When brannerite-type thorium titanate is calculated with DFT (r2SCAN), the shortest distance from Th to its first shell of neighbours is 2.322 Å and the longest distance from Th to its first shell of neighbours is 2.337 Å.